Simulation summary

the mean of r2SCAN and BEEF-vdW predicts that O adsorbed on monolayer Cu on Os(0001) under +2% strain has an adsorption energy of atomic oxygen at 1/4 monolayer coverage of -2.03 eV, an oxygen adsorption energy for the coverage step from 1/4 to 1/2 ML of -1.01 eV, an O adsorption energy (θ = 1/2 → 1 ML) of 0.33 eV and an E(swapped) − E(unswapped) for the top two layers under oxygen of 0.57 eV/atom.

RPA (VASP, free layers: 3, layers: 5) gives oxygen on a monolayer of Cu on Rh on Cu(111) at +1% strain an adsorption energy of atomic oxygen at 1/4 monolayer coverage of -2.01 eV and an oxygen adsorption energy for the coverage step from 1/4 to 1/2 ML of -0.33 eV.

the mean of r2SCAN and BEEF-vdW predicts that O adsorbed on monolayer Ru on Rh(111) under +9% strain has an adsorption energy of atomic oxygen at 1/4 monolayer coverage of -3.50 eV, an oxygen adsorption energy for the coverage step from 1/4 to 1/2 ML of -2.74 eV and an E(swapped) − E(unswapped) for the top two layers under oxygen of -0.026 eV/atom.

the mean of r2SCAN and BEEF-vdW predicts that O adsorbed on monolayer Tc on Ir(111) under +4% strain has an adsorption energy of atomic oxygen at 1/4 monolayer coverage of -3.99 eV, an oxygen adsorption energy for the coverage step from 1/4 to 1/2 ML of -3.63 eV, an O adsorption energy (θ = 1/2 → 1 ML) of -3.16 eV, a change in surface work function upon adsorption of 1/4 ML of 0.01 eV, a wavenumber of the perpendicular mode of adsorbed O at 1/4 ML of 465 1/cm and an E(swapped) − E(unswapped) for the top two layers under oxygen of 0.38 eV/atom.

the mean of r2SCAN and BEEF-vdW predicts that O on Re(0001) under +6.5% strain has an adsorption energy of atomic oxygen at 1/4 monolayer coverage of -3.92 eV, an oxygen adsorption energy for the coverage step from 1/4 to 1/2 ML of -3.77 eV, an O adsorption energy (θ = 1/2 → 1 ML) of -3.26 eV, a change in surface work function upon adsorption of 1/4 ML of 0.10 eV, a wavenumber of the perpendicular mode of adsorbed O at 1/4 ML of 489 1/cm and an E(swapped) − E(unswapped) for the top two layers under oxygen of 0.00 eV/atom.

the mean of r2SCAN and BEEF-vdW gives O on Co–Ni–Co(0001) an adsorption energy of atomic oxygen at 1/4 monolayer coverage of -2.71 eV and an E(swapped) − E(unswapped) for the top two layers under oxygen of 0.12 eV/atom.

the mean of r2SCAN and BEEF-vdW gives O* on +6%-strained Cu/Cu/Ni(111) an adsorption energy of atomic oxygen at 1/4 monolayer coverage of -1.77 eV, an oxygen adsorption energy for the coverage step from 1/4 to 1/2 ML of -0.5 eV, an O adsorption energy (θ = 1/2 → 1 ML) of 0.94 eV, a change in surface work function upon adsorption of 1/4 ML of 0.95 eV, a wavenumber of the perpendicular mode of adsorbed O at 1/4 ML of 429 1/cm and an E(swapped) − E(unswapped) for the top two layers under oxygen of 0.00 eV/atom.

the mean of r2SCAN and BEEF-vdW gives oxygen chemisorbed on a one-atom-thick iridium overlayer on the (111) face of gold an adsorption energy of atomic oxygen at 1/4 monolayer coverage of -3.06 eV and an E(swapped) − E(unswapped) for the top two layers under oxygen of 0.78 eV/atom.

BEEF-vdW (VASP, free layers: 2, k points: 12, layers: 4) predicts that O/Co/Co/Cu(111) has an adsorption energy of atomic oxygen at 1/4 monolayer coverage of -2.51 eV.

HSE06 (our DFT code, free layers: 4, k points: 12, layers: 6) gives O on Pd(111) under +10% strain an adsorption energy of atomic oxygen at 1/4 monolayer coverage of -1.31 eV and a change in surface work function upon adsorption of 1/4 ML of 0.41 eV.